DFT results

wurtzite GaN [#186], gallium-site scandium adjacent to gallium-site calcium, charge 0, spin 1/2, about C1 symmetry, nucleus: N with 4 Ga at 1.92 to 1.96 Å, 2.88 Å from the atom with the most spin by r²SCAN on HSE06 geometries (remark: in a test radical the isotropic part was over 25% off the all-electron value) → ¹⁴N isotropic hyperfine coupling constant 4.94 MHz, ¹⁴N dipolar HFCC A_dip (A∥ = A_iso + 2A_dip) 3.83 MHz